Relaxed structures from a DFT study of a Si vacancy near the interface of pseudomorphic Si on Si0.75Ge0.25(001)

They can include metastable forms and reference structures, such as a clean host or a free molecule. Learned potentials proposed many of the starting structures, and made any amorphous part.

A periodic cell (Ge60Si419, charge +1, net moment 1 μB), relaxed in HSE06:
479
Lattice="12.287 12.287 0 -12.287 12.287 0 0 0 32.6992" pbc="T T T"
Si -0.618 1.869 0.692
Ge -1.849 5.52 0.716
Si 1.846 6.743 0.707
Si -6.767 7.998 0.705
Si 5.52 7.997 0.704
Ge -3.082 9.217 0.712
Ge 9.204 9.217 0.712
Ge 0.637 10.401 0.689
Si -7.977 11.67 0.713
Si 4.31 11.67 0.714
Si -4.298 12.889 0.684
Si 7.987 12.888 0.685
Si -0.615 14.157 0.691
Si -9.222 15.344 0.709
Si 3.066 15.344 0.711
Si -5.546 16.612 0.686
Si 6.741 16.612 0.688
Ge -1.847 17.81 0.713
Si 1.846 19.03 0.708
Ge 0.635 22.688 0.69
Si 2.426 4.891 2.05
Si -6.125 6.164 2.044
Si 6.163 6.163 2.043
Ge 0.01 0.021 2.079
Si -1.22 3.659 2.101
Si -2.446 7.374 2.111
Si 1.243 8.553 2.099
Si -7.385 9.826 2.078
Si 4.902 9.825 2.077
Si -3.737 11.078 2.078
Si 8.547 11.077 2.079
Ge 0.015 12.309 2.078
Si -8.595 13.51 2.069
Si 3.693 13.509 2.072
Ge -4.909 14.75 2.071
Ge 7.376 14.748 2.074
Si -1.216 15.95 2.096
Si 2.425 17.179 2.051
Si -2.446 19.661 2.112
Si 1.24 20.84 2.101
Si 0.606 4.309 3.442
Ge 4.287 5.542 3.418
Si -4.302 6.767 3.418
Si 3.07 9.215 3.448
Si -5.554 10.444 3.444
Si 6.731 10.443 3.446
Si -10.406 12.897 3.448
Si -6.768 14.094 3.441
Si 5.52 14.092 3.447
Si 0.606 16.599 3.445
Ge 4.287 17.829 3.42
Si -4.303 19.055 3.419
Si 3.067 21.502 3.448
Si -3.042 3.045 3.467
Si -0.597 7.962 3.459
Ge -1.883 11.671 3.481
Ge 10.398 11.669 3.483
Si 1.883 12.898 3.453
Si -3.038 15.339 3.459
Si -0.6 20.249 3.463
Ge 1.217 2.45 4.844
Ge -3.678 4.916 4.829
Si 0.005 6.128 4.83
Si 3.645 7.381 4.814
Si -4.924 8.588 4.762
Si 7.361 8.589 4.764
Si -1.207 9.792 4.803
Si -9.799 11.07 4.796
Si 2.495 11.069 4.799
Si -6.143 12.284 4.811
Si 6.144 12.281 4.818
Ge 1.219 14.74 4.846
Ge -7.374 15.94 4.849
Ge -3.676 17.205 4.828
Si -0.001 18.415 4.836
Si 3.641 19.668 4.814
Si -1.218 22.079 4.808
Si -2.476 13.538 4.869
Si 9.8 13.527 4.882
Ge 4.912 15.94 4.852
Si -0.65 1.833 6.24
Si 3.057 3.067 6.25
Si -1.806 5.508 6.218
Si 1.84 6.737 6.19
Ge -6.757 7.947 6.169
Ge 5.53 7.948 6.173
Ge -3.064 9.157 6.168
Ge 0.632 10.456 6.19
Si -7.987 11.715 6.162
Si 4.303 11.716 6.173
Si -4.327 12.929 6.186
Si 7.951 12.91 6.21
Si -0.649 14.125 6.242
Si -5.519 16.57 6.23
Si 6.769 16.568 6.233
Si -1.814 17.795 6.227
Si 1.837 19.023 6.192
Ge -3.073 21.438 6.177
Ge 0.625 22.743 6.189
Si 3.057 15.357 6.255
Si 1.228 8.567 7.543
Si 1.215 20.855 7.54
Si -0.011 0.019 7.605
Si -1.232 3.676 7.596
Si 2.454 4.914 7.577
Si -2.475 7.303 7.577
Ge -7.363 9.868 7.553
Ge 4.93 9.865 7.565
Ge 8.6 11.043 7.603
Ge -3.668 11.072 7.567
Si 0.005 12.309 7.599
Si -8.599 13.514 7.574
Si 3.691 13.516 7.58
Si -4.915 14.742 7.577
Si 7.368 14.738 7.583
Si -1.233 15.966 7.605
Si 2.45 17.202 7.583
Si -6.151 18.384 7.584
Si 6.134 18.384 7.583
Si -2.485 19.59 7.59
Si 0.623 4.299 8.945
Si 4.3 5.481 8.937
Si -4.311 6.702 8.922
Si -5.514 10.442 8.943
Si -10.435 12.906 8.935
Si 1.853 12.915 8.941
Si -6.758 14.143 8.922
Si 5.527 14.146 8.935
Si 9.209 15.338 8.948
Si 4.3 17.771 8.94
Si -4.324 18.978 8.944
Ge 3.031 21.505 8.946
Ge -0.621 7.99 8.95
Ge 3.04 9.221 8.96
Si 6.753 10.4 9.004
Si -1.809 11.675 8.965
Si 10.466 11.668 8.982
Si -3.085 15.336 8.955
Si 0.618 16.584 8.954
Ge -0.63 20.265 8.956
Si 1.247 2.465 10.288
Si -3.73 4.88 10.29
Si 0.012 6.114 10.319
Ge -4.907 8.575 10.314
Si -9.898 11.074 10.313
Si 2.399 11.082 10.319
Ge -6.111 12.302 10.312
Ge 6.171 12.299 10.327
Si -2.455 13.498 10.3
Si 9.814 13.501 10.308
Si 1.269 14.756 10.299
Si -7.359 15.955 10.311
Si 4.912 15.955 10.324
Si -3.732 17.165 10.312
Si 0.023 18.41 10.328
Ge 3.689 19.613 10.349
Ge 3.711 7.319 10.356
Ge 7.337 8.505 10.4
Si -1.233 9.85 10.352
Si -1.248 22.122 10.359
Ge -0.589 1.797 11.678
Ge -1.881 5.565 11.666
Si 1.826 6.778 11.717
Si -6.74 7.938 11.725
Si -3.066 9.238 11.706
Si 9.203 9.227 11.728
Si 0.61 10.441 11.701
Ge -8.028 11.671 11.684
Ge 4.262 11.664 11.705
Si -4.244 12.891 11.702
Si 8.024 12.913 11.726
Ge -0.586 14.095 11.674
Si -9.186 15.329 11.673
Si 3.076 15.359 11.693
Si -5.548 16.55 11.718
Si 6.748 16.578 11.687
Ge -1.877 17.838 11.673
Si 1.822 19.012 11.727
Si 0.602 22.71 11.701
Si 5.495 7.809 11.876
Si 2.262 4.834 12.917
Si -4.865 14.724 13.028
Si 7.395 14.762 13.047
Si 1.236 20.878 13.047
Ge -1.24 3.689 13.074
Si -2.509 7.407 13.064
Si 1.239 8.62 13.065
Ge -7.368 9.794 13.104
Ge 4.919 9.774 13.127
Si -3.673 11.061 13.073
Si 8.604 11.065 13.082
Si 0.012 12.247 13.088
Si -8.634 13.517 13.073
Si 3.648 13.528 13.074
Ge -1.222 15.973 13.1
Si 2.474 17.189 13.072
Si 6.15 18.402 13.081
Si -2.533 19.671 13.07
Si 0.009 24.52 13.087
Si -6.239 18.195 13.281
Si -4.316 6.771 14.441
Ge -0.641 8.029 14.425
Si -1.837 11.663 14.429
Si 10.446 11.66 14.432
Si -10.442 12.859 14.425
Si 1.844 12.87 14.435
Ge 5.531 14.134 14.443
Ge -6.743 14.166 14.409
Si -3.103 15.386 14.45
Si 0.659 16.585 14.437
Si 4.303 17.815 14.44
Ge -0.647 20.296 14.429
Si 0.637 4.301 14.481
Si 3.038 9.194 14.483
Si 6.792 10.446 14.473
Si -5.497 10.466 14.455
Si 9.176 15.394 14.463
Si -4.345 19.017 14.47
Si 3.038 21.472 14.464
Si -7.285 16.2 15.583
Ge 1.265 2.435 15.821
Si -3.701 4.944 15.814
Ge 0.008 6.157 15.847
Si 3.663 7.397 15.845
Si -4.91 8.617 15.805
Si 7.376 8.596 15.813
Si -1.244 9.872 15.834
Si -9.833 11.042 15.802
Si 2.448 11.055 15.816
Si -6.145 12.285 15.819
Si 6.145 12.264 15.829
Ge -2.472 13.521 15.813
Ge 9.816 13.522 15.814
Ge 1.244 14.731 15.826
Si 4.919 16.005 15.826
Si -3.656 17.221 15.824
Ge 0.031 18.418 15.835
Si 3.695 19.651 15.808
Si -1.244 22.149 15.829
Si 3.179 3.211 17.053
Si -7.995 11.687 17.148
Si -5.529 16.646 17.12
Si -0.613 1.855 17.209
Si -1.875 5.525 17.195
Si 1.871 6.787 17.215
Si -6.754 8.005 17.155
Si 5.528 7.997 17.158
Si -3.078 9.226 17.172
Si 9.212 9.216 17.174
Si 0.608 10.466 17.175
Si 4.293 11.668 17.167
Si -4.335 12.901 17.19
Si 7.956 12.893 17.2
Si -0.62 14.138 17.211
Si 3.108 15.373 17.197
Si 6.757 16.608 17.174
Si -1.841 17.81 17.201
Si 1.889 19.057 17.203
Si 0.612 22.745 17.167
Si -8.561 13.591 18.441
Si 0.008 0.008 18.531
Si -1.233 3.696 18.543
Si 2.483 4.933 18.52
Si -6.144 6.165 18.523
Si 6.146 6.166 18.516
Si -2.462 7.386 18.53
Si 1.223 8.634 18.538
Si -7.374 9.846 18.513
Si 4.91 9.837 18.525
Si -3.697 11.062 18.533
Si 8.597 11.055 18.535
Si -0.002 12.295 18.543
Si 3.698 13.517 18.529
Si -4.94 14.773 18.492
Si 7.366 14.758 18.527
Si -1.23 15.979 18.55
Si 2.471 17.207 18.546
Si -2.452 19.667 18.529
Si 1.237 20.905 18.525
Si -10.414 12.955 19.826
Si 0.628 4.312 19.867
Si 4.314 5.546 19.88
Si -4.304 6.772 19.88
Si -0.619 8 19.881
Si -9.21 9.236 19.873
Si 3.073 9.229 19.883
Si 6.754 10.448 19.884
Si -5.538 10.451 19.878
Si -1.851 11.679 19.881
Si 10.447 11.677 19.878
Si 1.849 12.912 19.881
Si 5.532 14.137 19.886
Si -6.758 14.155 19.861
Si -3.092 15.375 19.867
Si 9.209 15.362 19.885
Si 0.619 16.597 19.888
Si 4.31 17.83 19.887
Si -4.299 19.059 19.876
Si -0.606 20.282 19.875
Si 1.236 2.472 21.218
Si -3.688 4.924 21.229
Si 0.009 6.154 21.221
Si 3.689 7.385 21.23
Si -4.92 8.611 21.233
Si 7.371 8.609 21.233
Si -1.236 9.839 21.234
Si -9.813 11.1 21.198
Si 2.461 11.072 21.234
Si -6.146 12.304 21.216
Si 6.147 12.295 21.234
Si -2.472 13.527 21.221
Si 9.829 13.518 21.23
Si 1.231 14.752 21.233
Si -7.37 15.987 21.227
Si 4.918 15.983 21.234
Si -3.692 17.214 21.227
Si 0.004 18.442 21.232
Si 3.688 19.677 21.229
Si -1.224 22.124 21.227
Si -0.609 1.85 22.571
Si 3.073 3.084 22.576
Si -1.838 5.535 22.572
Si 1.846 6.769 22.579
Si -6.759 7.996 22.584
Si 5.53 7.995 22.584
Si -3.077 9.223 22.584
Si 9.219 9.222 22.58
Si 0.612 10.454 22.579
Si -7.984 11.691 22.573
Si 4.303 11.683 22.584
Si -4.306 12.91 22.576
Si 7.99 12.904 22.585
Si -0.622 14.14 22.572
Si 3.073 15.37 22.583
Si -5.529 16.596 22.582
Si 6.761 16.593 22.584
Si -1.843 17.824 22.576
Si 1.846 19.059 22.58
Si 0.627 22.757 22.559
Si 0.003 0.01 23.926
Si -1.225 3.692 23.925
Si 2.457 4.924 23.929
Si -6.143 6.15 23.932
Si 6.143 6.151 23.932
Si -2.456 7.376 23.927
Si 1.228 8.61 23.93
Si -7.373 9.844 23.926
Si 4.916 9.838 23.933
Si -3.69 11.068 23.931
Si 8.604 11.062 23.935
Si -0.006 12.298 23.927
Si -8.601 13.528 23.928
Si 3.686 13.526 23.933
Si 7.375 14.748 23.933
Si -4.916 14.751 23.93
Si -1.23 15.981 23.929
Si 2.458 17.213 23.931
Si -2.456 19.665 23.929
Si 1.234 20.909 23.92
Si -3.067 3.074 25.28
Si 0.615 4.307 25.28
Si 4.3 5.535 25.281
Si -4.297 6.76 25.28
Si -0.615 7.992 25.281
Si -9.214 9.227 25.277
Si 3.071 9.224 25.28
Si 6.759 10.447 25.284
Si -5.532 10.451 25.282
Si -1.846 11.681 25.282
Si 10.448 11.679 25.282
Si -10.443 12.911 25.279
Si 1.839 12.911 25.279
Si -6.759 14.137 25.28
Si 5.531 14.135 25.282
Si -3.072 15.363 25.281
Si 0.614 16.596 25.28
Si 4.301 17.822 25.282
Si -4.298 19.049 25.282
Si -0.61 20.286 25.274
Si 1.229 2.466 26.633
Si -3.687 4.915 26.632
Si -0.002 6.149 26.633
Si 3.684 7.378 26.628
Si -4.913 8.605 26.629
Si 7.374 8.603 26.632
Si -1.23 9.835 26.631
Si -9.829 11.068 26.63
Si 2.455 11.067 26.629
Si -6.147 12.293 26.633
Si 6.142 12.29 26.633
Si -2.458 13.522 26.637
Si 9.832 13.52 26.636
Si 1.228 14.754 26.633
Si -7.373 15.978 26.631
Si 4.915 15.977 26.631
Si -3.688 17.203 26.633
Si 0 18.44 26.629
Si 3.686 19.668 26.626
Si -1.227 22.122 26.632
Si -0.612 1.849 27.987
Si 3.073 3.077 27.984
Si -1.846 5.528 27.983
Si 1.844 6.763 27.981
Si -6.757 7.987 27.976
Si 5.529 7.986 27.977
Si -3.073 9.22 27.983
Si 9.216 9.22 27.984
Si 0.616 10.448 27.981
Si -7.989 11.678 27.986
Si 4.298 11.677 27.984
Si -4.305 12.905 27.984
Si 7.984 12.903 27.984
Si -0.612 14.137 27.986
Si 3.074 15.364 27.983
Si -5.532 16.587 27.984
Si 6.756 16.587 27.984
Si -1.844 17.817 27.981
Si 1.846 19.052 27.98
Si 0.618 22.736 27.981
Si 0.005 0.004 29.333
Si -1.23 3.689 29.343
Si 2.458 4.921 29.333
Si 6.134 6.142 29.332
Si -2.464 7.371 29.329
Si 1.231 8.606 29.333
Si -7.37 9.828 29.326
Si 4.916 9.827 29.326
Si -3.688 11.064 29.336
Si 8.6 11.063 29.336
Si 0.005 12.291 29.332
Si -8.602 13.522 29.339
Si 3.686 13.522 29.337
Si -4.921 14.744 29.338
Si 7.366 14.743 29.338
Si -1.228 15.978 29.341
Si 2.46 17.208 29.331
Si 6.135 18.43 29.331
Si -2.463 19.658 29.329
Si 1.233 20.894 29.333
Si 0.621 4.304 30.687
Si 4.295 5.531 30.694
Si -4.312 6.759 30.678
Si -0.617 7.981 30.673
Si -9.204 9.21 30.684
Si 3.082 9.21 30.683
Si -5.534 10.446 30.683
Si 6.752 10.445 30.683
Si -1.839 11.681 30.68
Si 10.448 11.681 30.681
Si -10.442 12.902 30.691
Si 1.846 12.902 30.689
Si -6.762 14.132 30.698
Si 5.525 14.131 30.698
Si -3.077 15.356 30.687
Si 9.208 15.354 30.688
Si 0.623 16.592 30.686
Si 4.296 17.818 30.694
Si -4.311 19.046 30.677
Si -0.615 20.269 30.672
Si 1.229 2.459 32.042
Si -3.716 4.911 32.024
Si 0.018 6.152 32.032
Si -4.946 8.594 32.027
Si 7.341 8.593 32.027
Si -1.232 9.825 32.005
Si -9.79 11.061 32.026
Si 2.498 11.061 32.025
Si -6.144 12.283 32.044
Si 6.142 12.283 32.045
Si -2.453 13.516 32.045
Si 9.832 13.515 32.046
Si 1.232 14.747 32.041
Si -3.714 17.198 32.023
Si 0.02 18.441 32.031
Si -1.233 22.112 32.005
Si 3.683 7.371 32.053
Si -7.387 15.974 32.05
Si 4.9 15.974 32.051
Si 3.683 19.659 32.053

A periodic cell (Ge60Si419), relaxed in HSE06:
479
Lattice="12.287 12.287 0 -12.287 12.287 0 0 0 32.6992" pbc="T T T"
Si -0.617 1.871 0.697
Ge -1.849 5.52 0.721
Si 1.846 6.744 0.71
Si -6.768 8.001 0.709
Si 5.52 7.999 0.707
Ge -3.083 9.219 0.718
Ge 9.206 9.22 0.718
Ge 0.635 10.403 0.694
Si -7.978 11.674 0.717
Si 4.31 11.67 0.717
Si -4.298 12.892 0.69
Si 7.988 12.889 0.69
Si -0.615 14.16 0.696
Si -9.223 15.348 0.712
Si 3.065 15.346 0.714
Si -5.545 16.616 0.69
Si 6.741 16.612 0.692
Ge -1.846 17.817 0.72
Si 1.846 19.035 0.712
Ge 0.635 22.692 0.694
Si -6.124 6.166 2.048
Si 6.163 6.167 2.049
Ge 0.012 0.026 2.087
Si -1.219 3.659 2.109
Si 2.427 4.894 2.056
Si -2.445 7.375 2.118
Si 1.244 8.555 2.104
Si -7.386 9.831 2.083
Si 4.904 9.827 2.082
Si -3.738 11.081 2.086
Si 8.549 11.08 2.087
Ge 0.013 12.313 2.085
Si -8.596 13.515 2.074
Si 3.694 13.511 2.076
Ge 7.378 14.749 2.081
Ge -4.911 14.754 2.078
Si -1.217 15.955 2.102
Si 2.426 17.183 2.054
Si -2.444 19.669 2.123
Si 1.241 20.847 2.108
Ge 4.287 5.547 3.426
Si -4.302 6.769 3.426
Si -6.771 14.102 3.449
Si 0.606 16.606 3.45
Ge 4.287 17.834 3.424
Si -4.303 19.061 3.428
Si -3.04 3.045 3.479
Si 0.608 4.313 3.451
Si -0.596 7.963 3.466
Si -9.22 9.226 3.458
Si 3.072 9.217 3.454
Si 6.732 10.445 3.453
Si -5.558 10.452 3.452
Ge -1.886 11.676 3.492
Ge 10.4 11.675 3.495
Si -10.405 12.906 3.458
Si 1.885 12.9 3.459
Si 5.521 14.092 3.453
Si -3.04 15.347 3.467
Si -0.597 20.263 3.478
Ge -3.672 4.919 4.84
Si 0.009 6.132 4.842
Si 3.647 7.385 4.825
Si -4.925 8.594 4.766
Si 7.362 8.593 4.776
Si -1.206 9.795 4.812
Si -9.798 11.083 4.81
Si 2.498 11.071 4.806
Si -6.15 12.295 4.822
Si 6.145 12.282 4.827
Ge 1.22 14.745 4.849
Ge -3.679 17.211 4.84
Si 0 18.424 4.844
Si 3.641 19.675 4.818
Si -1.209 22.095 4.83
Ge 1.22 2.458 4.859
Si -2.483 13.546 4.879
Si 9.804 13.529 4.9
Ge -7.376 15.947 4.862
Ge 4.916 15.944 4.855
Si -1.802 5.513 6.233
Si 1.845 6.739 6.205
Ge -6.759 7.955 6.174
Ge 5.532 7.951 6.188
Ge -3.068 9.162 6.172
Ge 0.639 10.453 6.199
Si -7.991 11.735 6.183
Si 4.306 11.714 6.183
Si -4.34 12.945 6.199
Si 7.952 12.907 6.224
Si -0.648 14.13 6.244
Si -5.523 16.581 6.245
Si 6.77 16.571 6.239
Si -1.813 17.803 6.235
Si 1.838 19.036 6.199
Ge -3.069 21.445 6.19
Ge 0.632 22.775 6.22
Si -0.647 1.845 6.26
Si 3.056 3.08 6.27
Si 3.06 15.364 6.256
Si -1.22 3.686 7.62
Si 2.457 4.924 7.606
Si -2.474 7.313 7.584
Si 1.234 8.566 7.561
Ge -7.365 9.878 7.559
Ge 4.929 9.865 7.584
Ge 8.601 11.042 7.627
Ge -3.676 11.082 7.566
Si 0.007 12.312 7.597
Si -8.6 13.534 7.605
Si 3.693 13.522 7.581
Si 7.371 14.74 7.59
Si -4.93 14.757 7.6
Si -1.231 15.97 7.608
Si 2.453 17.21 7.584
Si -6.157 18.39 7.608
Si 6.134 18.39 7.585
Si -2.485 19.597 7.603
Si 1.219 20.871 7.551
Si 0.011 0.059 7.651
Si -4.314 6.709 8.924
Si -5.519 10.454 8.949
Si 1.855 12.919 8.939
Si 5.529 14.145 8.94
Si 4.301 17.779 8.944
Si 0.627 4.316 8.982
Si 4.301 5.491 8.975
Ge -0.622 7.989 8.961
Ge 3.048 9.208 8.988
Si 6.752 10.384 9.031
Si -1.814 11.682 8.954
Si 10.472 11.682 8.997
Si -10.423 12.982 9.009
Si -6.773 14.176 8.965
Si -3.082 15.343 8.958
Si 9.21 15.343 8.957
Si 0.624 16.589 8.952
Si -4.321 18.981 8.959
Ge -0.625 20.276 8.962
Ge 3.031 21.529 8.96
Si -3.735 4.887 10.294
Si 0.013 6.134 10.347
Ge -4.911 8.583 10.315
Si -1.248 9.86 10.338
Si -9.894 11.106 10.33
Si 2.397 11.086 10.317
Ge -6.113 12.316 10.32
Ge 6.174 12.297 10.335
Si -2.45 13.501 10.293
Si 9.829 13.515 10.324
Si 1.273 14.759 10.297
Si 4.911 15.958 10.326
Si -3.717 17.168 10.321
Si 0.036 18.416 10.326
Si 1.313 2.563 10.407
Ge 3.69 7.309 10.415
Ge 7.321 8.479 10.444
Si -7.374 15.983 10.386
Ge 3.691 19.627 10.351
Si -1.244 22.133 10.368
Ge -0.578 1.829 11.695
Ge -1.891 5.564 11.667
Si -6.744 7.959 11.729
Si -3.069 9.239 11.704
Si 9.209 9.227 11.733
Si 0.583 10.473 11.679
Ge 4.263 11.646 11.707
Ge -8.034 11.726 11.704
Si -4.231 12.883 11.696
Si 8.029 12.918 11.731
Ge -0.586 14.107 11.67
Si 3.079 15.354 11.693
Si -5.514 16.547 11.733
Si 6.743 16.584 11.689
Ge -1.857 17.843 11.668
Si 1.83 19.018 11.729
Si 0.607 22.726 11.711
Si 1.792 6.768 11.767
Si 3.115 3.263 11.875
Si 5.492 7.736 11.944
Si 1.197 8.656 13.022
Si -4.841 14.708 13.023
Si 1.248 20.888 13.049
Ge -1.236 3.711 13.098
Si -2.517 7.407 13.062
Ge 4.906 9.743 13.13
Ge -7.371 9.825 13.105
Si -3.67 11.057 13.071
Si 8.602 11.064 13.085
Si 0.002 12.26 13.081
Si 3.649 13.516 13.072
Si -8.629 13.596 13.091
Si 7.391 14.765 13.052
Ge -1.214 15.98 13.098
Si 2.479 17.188 13.07
Si 6.143 18.412 13.079
Si -2.5 19.673 13.067
Si 0.016 24.54 13.094
Si 2.522 5.188 13.347
Si -6.203 18.095 13.397
Si -4.323 6.772 14.44
Ge -0.65 8.029 14.422
Si 2.991 9.171 14.448
Si -1.838 11.663 14.427
Si 10.449 11.662 14.43
Si -10.434 12.89 14.431
Si 1.842 12.853 14.426
Ge 5.528 14.125 14.44
Ge -6.708 14.156 14.416
Si -3.087 15.38 14.45
Si 0.668 16.578 14.436
Si 4.302 17.816 14.441
Ge -0.627 20.298 14.429
Si 0.632 4.351 14.454
Si 6.785 10.427 14.465
Si -5.493 10.467 14.457
Si 9.174 15.398 14.457
Si -4.289 18.997 14.461
Si 3.043 21.485 14.466
Si 3.503 7.149 15.541
Si -7.161 16.26 15.501
Ge 1.272 2.487 15.802
Si -3.726 4.937 15.811
Si -4.911 8.615 15.803
Si 7.354 8.555 15.787
Si -1.253 9.868 15.828
Si 2.438 11.03 15.804
Si -9.836 11.058 15.797
Si 6.144 12.249 15.82
Si -6.133 12.281 15.823
Ge -2.468 13.515 15.813
Ge 9.821 13.527 15.809
Ge 1.246 14.716 15.82
Si 4.91 15.997 15.822
Si -3.612 17.214 15.835
Ge 0.05 18.416 15.833
Si 3.699 19.657 15.806
Si -1.253 22.143 15.824
Ge -0.063 6.138 15.858
Si 3.233 3.249 16.982
Si 5.422 7.85 16.976
Si 4.286 11.639 17.146
Si -7.992 11.691 17.144
Si -5.48 16.61 17.122
Si -0.599 1.867 17.194
Si -1.922 5.519 17.207
Si 1.836 6.766 17.157
Si -6.753 8.007 17.155
Si -3.082 9.221 17.172
Si 9.19 9.197 17.158
Si 0.599 10.46 17.167
Si -4.325 12.886 17.195
Si 7.957 12.885 17.189
Si -0.616 14.129 17.21
Si 3.105 15.358 17.192
Si 6.741 16.601 17.172
Si -1.809 17.802 17.206
Si 1.901 19.055 17.203
Si 0.607 22.746 17.16
Si 4.876 9.734 18.416
Si -8.55 13.621 18.403
Si 0.006 0.013 18.518
Si -1.243 3.691 18.537
Si 2.485 4.93 18.477
Si 6.133 6.142 18.462
Si -6.15 6.162 18.521
Si -2.479 7.383 18.535
Si 1.224 8.616 18.503
Si -7.376 9.849 18.51
Si 8.589 11.038 18.517
Si -3.694 11.051 18.536
Si -0.002 12.287 18.54
Si 3.697 13.492 18.516
Si 7.362 14.747 18.519
Si -4.918 14.754 18.499
Si 2.475 17.197 18.542
Si -2.451 19.66 18.519
Si 1.237 20.905 18.518
Si -1.217 15.968 18.554
Si 0.634 4.307 19.84
Si 4.31 5.536 19.849
Si 3.07 9.205 19.849
Si 6.721 10.39 19.813
Si -10.405 12.964 19.799
Si -6.755 14.15 19.849
Si -4.317 19.051 19.84
Si -4.315 6.769 19.885
Si -0.615 7.985 19.86
Si -9.211 9.235 19.868
Si -5.54 10.447 19.877
Si -1.848 11.669 19.881
Si 10.441 11.67 19.862
Si 1.85 12.9 19.874
Si 5.528 14.12 19.873
Si -3.08 15.362 19.869
Si 9.204 15.353 19.879
Si 0.628 16.588 19.89
Si 4.309 17.823 19.886
Si -0.607 20.279 19.867
Si 1.234 2.469 21.2
Si -3.691 4.917 21.223
Si 0.014 6.144 21.205
Si 3.689 7.37 21.209
Si -4.927 8.608 21.235
Si 7.365 8.594 21.207
Si -1.228 9.824 21.223
Si -9.811 11.107 21.182
Si 2.465 11.051 21.213
Si 6.132 12.25 21.189
Si -6.148 12.302 21.21
Si -2.465 13.518 21.223
Si 9.822 13.506 21.219
Si 1.237 14.741 21.231
Si -7.373 15.983 21.209
Si 4.918 15.969 21.226
Si -3.701 17.21 21.206
Si 0.002 18.438 21.224
Si 3.685 19.672 21.224
Si -1.224 22.122 21.216
Si 0.628 22.759 22.545
Si -0.611 1.845 22.556
Si 3.071 3.08 22.562
Si -1.835 5.528 22.56
Si 1.848 6.76 22.566
Si -6.765 7.991 22.584
Si 5.527 7.985 22.567
Si -3.073 9.215 22.576
Si 9.212 9.216 22.56
Si 0.618 10.441 22.567
Si -7.985 11.688 22.566
Si 4.301 11.667 22.568
Si -4.306 12.905 22.571
Si 7.975 12.876 22.555
Si -0.616 14.132 22.572
Si 3.076 15.361 22.58
Si -5.533 16.591 22.568
Si 6.759 16.583 22.578
Si -1.852 17.821 22.561
Si 1.843 19.055 22.575
Si 0.002 0.009 23.916
Si -1.226 3.685 23.914
Si 2.457 4.918 23.92
Si 6.141 6.145 23.922
Si -2.454 7.368 23.919
Si 1.23 8.6 23.922
Si -7.376 9.841 23.923
Si 4.915 9.827 23.922
Si -3.688 11.062 23.924
Si 8.599 11.052 23.922
Si 0 12.286 23.921
Si -8.602 13.527 23.92
Si 3.688 13.513 23.923
Si -4.917 14.748 23.922
Si 7.369 14.727 23.913
Si -1.233 15.978 23.918
Si 2.457 17.208 23.925
Si 6.141 18.429 23.927
Si -2.46 19.662 23.916
Si 1.233 20.91 23.91
Si 0.613 4.303 25.272
Si 4.299 5.53 25.274
Si -4.298 6.754 25.273
Si -0.614 7.986 25.274
Si -9.217 9.226 25.274
Si 3.072 9.217 25.274
Si -5.531 10.447 25.276
Si 6.757 10.44 25.276
Si -1.843 11.675 25.276
Si 10.445 11.675 25.269
Si -10.445 12.909 25.273
Si 1.842 12.903 25.274
Si -6.76 14.134 25.274
Si 5.529 14.125 25.275
Si 9.215 15.349 25.264
Si -3.073 15.36 25.274
Si 0.611 16.594 25.273
Si 4.299 17.817 25.278
Si -4.3 19.045 25.273
Si -0.613 20.285 25.263
Si 1.228 2.463 26.628
Si -3.69 4.905 26.622
Si -0.003 6.143 26.628
Si 3.684 7.373 26.625
Si -4.913 8.599 26.624
Si 7.373 8.599 26.627
Si -1.229 9.83 26.627
Si -9.83 11.067 26.627
Si 2.457 11.061 26.626
Si -6.146 12.29 26.628
Si 6.142 12.283 26.628
Si -2.457 13.519 26.631
Si 9.83 13.515 26.627
Si 1.227 14.75 26.625
Si -7.373 15.975 26.627
Si 4.914 15.97 26.625
Si -3.688 17.201 26.627
Si -0.001 18.44 26.622
Si 3.684 19.665 26.622
Si -1.229 22.121 26.624
Si -0.613 1.847 27.982
Si 3.073 3.075 27.981
Si -1.848 5.522 27.977
Si 1.842 6.76 27.979
Si -6.757 7.985 27.973
Si 5.529 7.983 27.975
Si -3.073 9.217 27.981
Si 9.216 9.219 27.979
Si 0.615 10.445 27.979
Si -7.989 11.677 27.983
Si 4.297 11.673 27.982
Si -4.304 12.903 27.981
Si 7.984 12.9 27.979
Si -0.612 14.135 27.983
Si 3.072 15.361 27.979
Si -5.532 16.586 27.981
Si 6.754 16.582 27.98
Si -1.844 17.817 27.976
Si 1.844 19.051 27.977
Si 0.616 22.735 27.977
Si 0.004 0.003 29.331
Si -1.231 3.686 29.34
Si 2.458 4.919 29.332
Si 6.135 6.141 29.331
Si -2.466 7.366 29.326
Si 1.23 8.603 29.332
Si -7.369 9.827 29.325
Si 4.916 9.825 29.326
Si -3.687 11.062 29.334
Si 8.6 11.061 29.335
Si 0.005 12.289 29.331
Si -8.601 13.521 29.338
Si 3.685 13.519 29.336
Si -4.919 14.743 29.337
Si 7.366 14.74 29.336
Si -1.228 15.978 29.339
Si 2.459 17.207 29.329
Si 6.135 18.427 29.329
Si -2.462 19.658 29.327
Si 1.232 20.894 29.331
Si 0.62 4.303 30.687
Si 4.295 5.531 30.694
Si -4.313 6.757 30.679
Si -0.619 7.979 30.673
Si -9.204 9.211 30.684
Si 3.081 9.209 30.685
Si -5.534 10.446 30.684
Si 6.753 10.445 30.683
Si -1.839 11.681 30.681
Si 10.448 11.681 30.681
Si -10.442 12.903 30.69
Si 1.845 12.902 30.69
Si -6.761 14.133 30.698
Si 5.524 14.13 30.698
Si -3.076 15.358 30.688
Si 9.208 15.353 30.688
Si 0.623 16.593 30.687
Si 4.295 17.818 30.694
Si -4.311 19.047 30.678
Si -0.615 20.27 30.672
Si 1.229 2.46 32.043
Si -3.715 4.91 32.026
Si 0.017 6.151 32.035
Si -4.946 8.594 32.029
Si 7.342 8.594 32.03
Si -1.233 9.824 32.008
Si -9.79 11.063 32.028
Si 2.497 11.061 32.028
Si -6.144 12.285 32.047
Si 6.143 12.283 32.047
Si -2.453 13.518 32.047
Si 9.832 13.516 32.048
Si 1.231 14.748 32.043
Si -3.713 17.202 32.027
Si 0.02 18.444 32.033
Si -1.232 22.113 32.008
Si 3.683 7.371 32.055
Si -7.386 15.976 32.052
Si 4.901 15.974 32.053
Si 3.683 19.66 32.055
